Simulation summary

Formula; Space group; System; Method; Result
cubic BaNbS3 (barium niobium sulfide); Pm-3m; under biaxial strain of +1% in the (001) plane; DFT-PBEsol; calculated VBM–CBM gap 0.00 eV
SrNiMnGe2; I-4m2; -; GAM; "DOS near EF (about ±0.2 eV) 0.519 states/eV per atom; spin polarisation in the vicinity of the Fermi level 17.78 %; largest single-site spin moment (m_max) 3.689 μ_B"